| compound | space group | case | functional | result |
|---|---|---|---|---|
| monoclinic GaIn<sub>3</sub>Te<sub>2</sub>Se<sub>2</sub> | C2 | -1.6% [001] uniaxial strain | PBEsol | E(ε) − E(0) 1.314 meV per atom; uniaxial stress σ (positive in tension) -0.924 GPa |
| trigonal W<sub>2</sub>SeTe<sub>3</sub> | P3m1 | under an applied pressure of 1.5 GPa | HSE06@PBE | computed min. direct gap 1.451 eV |